transition state 2 of the aqueous-phase WO$_2$(OH)-OWO$_2$OH + HF reaction (W–O scission, cluster model of WO$_3$), 4 further explicit waters, etchant at 1 mol/L, a path on which the metal first binds the new group; at this point: W-O breaks | ωB97M-V/SMD//B3LYP-D4 | partial charge on the central W from IAO population analysis 2.14 e | intrinsic atomic orbital (IAO) charge of the departing oxygen -0.71 e